Simulation summary

formula; space group; case; theory; result
MoTa3N2; P3m1, no. 156; -; PBEsol; formation energy per atom -0.8 eV/atom
BiRhSe; P213, no. 198; at 6 GPa; PBEsol+DMFT; theoretical band-gap energy 0.5 eV